- reactant complex of the gas-phase protolysis MoH(CH3O)Cp2 + CH3OH → Mo(CH3O)2Cp2 + H2, singlet: ωB97X-D3(BJ) Mo–H distance (bond broken in the reaction) 1.66 angstrom, Mo–H Mayer BO (bond cleaved in the reaction) 0.82, H–O distance (bond broken in the reaction) 0.99 angstrom, H–O Mayer BO (bond cleaved in the reaction) 0.92, molybdenum–oxygen distance for the bond that the reaction forms 3.87 angstrom, Mayer bond order of the Mo–O bond formed in the reaction 0.00